Simulation summary

When LaBiNiGeO6 (R3) (ion: O, by: vacancy, directions: 3) is calculated with r²SCAN+U (on a learned potential's structures, which DFT didn't relax again where its forces were small, with any size correction from that potential's own relaxations) (remark: here with no correction for the supercell's size), the oxygen vacancy migration energy for three-dimensional diffusion is 0.54 eV. When europium titanium oxide (Pm3̄m) is calculated with r²SCAN (on a learned potential's structures, which DFT didn't relax again where its forces were small, with any size correction from that potential's own relaxations), the oxygen vacancy migration energy for three-dimensional diffusion is 0.74 eV. We ran r²SCAN (on a learned potential's structures, which DFT didn't relax again where its forces were small, with any size correction from that potential's own relaxations) on IrLa₃O₇ (Cmcm) (remark: here with no correction for the supercell's size) and found that its oxygen vacancy migration energy for three-dimensional diffusion is 0.99 eV. We ran r²SCAN+U (on a learned potential's structures, which DFT didn't relax again where its forces were small, with any size correction from that potential's own relaxations) on CuO₃Ta (R3̄c) (ion: O, by: vacancy, directions: 3) and found that its oxygen vacancy migration energy for three-dimensional diffusion is 0.86 eV. We ran r²SCAN (on a learned potential's structures, which DFT didn't relax again where its forces were small, with any size correction from that potential's own relaxations) on Ge₃O₁₂Sr₄Zr (Im3̄m) (ion: O, by: vacancy, directions: 3) and found that its oxygen vacancy migration energy for three-dimensional diffusion is 0.20 eV. When pyrochlore yttrium dititanate (Fd3̄m) (ion: O, by: vacancy, directions: 3) is calculated with r²SCAN+U (on a learned potential's structures, which DFT didn't relax again where its forces were small, with any size correction from that potential's own relaxations), the oxygen vacancy migration energy for three-dimensional diffusion is 0.46 eV. When Ba₄Cu₃O₇ (I4̄3m) (ion: O, by: vacancy, directions: 3) is calculated with r²SCAN+U (on a learned potential's structures, which DFT didn't relax again where its forces were small, with any size correction from that potential's own relaxations) (remark: here with no correction for the supercell's size), the oxygen vacancy migration energy for three-dimensional diffusion is 0.52 eV. When bismuth oxyselenide (I4/mmm) is calculated with r²SCAN (on a learned potential's structures, which DFT didn't relax again where its forces were small, with any size correction from that potential's own relaxations) (remark: here with no correction for the supercell's size), the oxygen vacancy migration energy for three-dimensional diffusion is 3.02 eV.